| Formula | Space group | System | Method | Result |
|---|---|---|---|---|
| Mg3Ir2PdIn3 intermetallic | - | (10-10) film, with a thickness of about 13 Å, orientation given in the ordered crystal's own axes | DFT-PBEsol | electronic density of states near the Fermi level (within about 0.2 eV) 0.422 states/eV per atom |
| scandium iridium arsenide (Sc6IrAs2) | No. 189 | (10-10) face, 19.0 Å thick film | HSE12s | electron work function 3.01 eV |
| tantalum niobium indium carbide (TaNbInC) | No. 187 | V_C^{0}, 32-atom supercell | DFT-PBEsol | electronic density of states near the Fermi level (within about 0.4 eV) 0.455 states/eV per atom |
| scandium indium aluminum nitride (ScInAl2N4) | No. 12 | (010) face, 6.1 Å thick film | DFT-PBEsol | electron affinity 3.75 eV |
| beryllium mercury zinc telluride (BeHgZnTe3) | No. 44 | - | DFT-r2SCAN | reciprocal of the direction-averaged inverse hole effective mass 0.207 m_0 |
| Sc2S3 (discandium trisulfide) | No. 148 | Ti_Sc (site 1 of 3), sublattice concentration 1/12 | DFT-PBEsol | net spin magnetisation per cell 1 Bohr magnetons; largest local magnetic moment (spin contribution) 0.476 Bohr magnetons |
| barium thorium silver selenide (Ba2ThAg2Se5) | No. 12 | (100) face, 6.3 Å thick film | vdW-DF2 | calculated minimum direct band gap 0.724 eV |
| alpha-plumbic oxide | No. 60 | Ni_Pb, sublattice concentration 1/8 | r²SCAN+rVV10 | calculated ε(lowest unoccupied) − ε(highest occupied) 0.000 eV |
| Ta2Mo3S5Se5 | No. 8 | sheet, 1-layer slab | r²SCAN+D3(BJ) | avg. NN distance r_NN 2.468 Å; distance between the outermost atomic planes 3.429 Å; cell length a 3.316 Å; length of lattice vector b 28.67 Å |
| InAl4PAs4 | No. 8 | - | optB86b-vdW | reciprocal of the direction-averaged inverse hole effective mass 0.248 m_0 |
| Zr2Al3 intermetallic | No. 83 | (110) face, 18.7 Å thick film | DFT-HSE06 | electron work function 3.59 eV |
| Ga3Al2P4Sb | No. 8 | - | r²SCAN+SOC | calculated minimum direct band gap 1.277 eV |
| In3Al2AsSb4 | C2 | Bi substituting for Sb (site 3 of 4), 1 in 12 | DFT-HSE06 | calculated max. energy gap near E_F 0.677 eV; calculated ε(lowest unoccupied) − ε(highest occupied) 0.677 eV |
| MnCo2Pb intermetallic | No. 225 | - | WC | calculated band gap E_g 0.00 eV |
| Hf3VS4Se4 | No. 6 | - | DFT (LDA) | electronic density of states near the Fermi level (within about 0.4 eV) 0.363 states/eV per atom; spin polarization near E_F 61.79 %; largest local magnetic moment (spin contribution) 1.051 Bohr magnetons |
| calcium rhodium cobalt phosphide (CaRhCoP2) | No. 119 | - | PET-OMat-S (machine-learned potential) | V/N 15.1 Å³ per atom |